[SCAN] NbZrC2 (R-3m): theoretical bandgap = 0.00 eV
[HSE06@PBE] alpha-SnWO₄: theoretical bandgap = 1.89 eV [observed: band gap 1.7 eV (α, orthorhombic)]